With r2SCAN-D4//ωB97X-D3(BJ), we obtain for the H⁻ + MoCl3⁺ ion-pair channel of gas-phase MoHCl3 under electron impact (remark: not checked against measurements) a reaction threshold energy from thermochemistry at 0 K of 10.60 eV.